{"compound": "α-Fe2O3", "space_group": "R-3c", "method": "r2SCAN+U fit to orders, Monte Carlo", "Néel temperature by the fit to orders [K]": 785, "expt.": "Néel temperature 956 K (α, Mössbauer spectroscopy)"}
{"compound": "Co2SbAs3", "space_group": "P-1", "method": "GGA-PBE", "volume [Å³/atom]": 16.8}
{"compound": "LuZr5Ga4", "space_group": "P4/m", "method": "r²SCAN", "largest atomic moment [μB]": 0.14, "magnetisation [T]": 0.04, "size of the spin polarisation at Fermi level [%]": 3, "lead of parallel spins over the best other order [meV per magnetic atom]": 2}
{"compound": "SrMnGe", "space_group": "Amm2", "method": "r²SCAN", "remark": "the magnetic order is undecided", "net magnetic moment [μB/atom]": 0.47}
{"compound": "KHBPO5", "space_group": "Cc", "method": "r²SCAN", "volume [Å³/atom]": 11.8}
{"compound": "CsTaSe5", "space_group": "C2", "method": "r2SCAN+rVV10", "net magnetic moment [μB/atom]": 0.00}
{"compound": "Mn2Fe3Co", "space_group": "P4mm", "method": "r²SCAN", "largest atomic moment [μB]": 3.25, "magnetisation [T]": 0.00, "size of the spin polarisation at Fermi level [%]": 0.0, "lead of parallel spins over the best other order [meV per magnetic atom]": -86}
{"compound": "TaNbC2", "space_group": "Fd-3m", "method": "r²SCAN", "centre of the filled Ta d states [eV]": -5.18}
{"compound": "Cs3HgCl5", "space_group": "P2221", "method": "r2SCAN+rVV10", "net magnetic moment [μB/atom]": 0.00}
{"compound": "K2WF7", "space_group": "P21", "method": "r2SCAN+U", "theoretical least direct gap [eV]": 2.04}
{"compound": "Na2CoO3", "space_group": "Cmc21", "method": "r²SCAN", "volume [Å³/atom]": 14.0}
{"compound": "AgScTe2", "space_group": "P-421m", "method": "r²SCAN", "net magnetic moment [μB/atom]": 0.00}
{"compound": "manganese tungstate", "space_group": "P2/c", "method": "r2SCAN+U", "density [g/cm³]": 7.23, "expt.": "density 7.2 g/cm³"}
{"compound": "Hf3Ir2PdAl3", "space_group": "P-62m", "method": "r²SCAN", "volume [Å³/atom]": 17.0}
{"compound": "Na9Sm6NbO16", "space_group": "P-42m", "method": "HSE", "remark": "4f moments left out", "net magnetic moment [μB/atom]": 0.00}
{"compound": "LuNi3Ga2", "space_group": "P6/mmm", "method": "r²SCAN", "theoretical band gap [eV]": 0.00}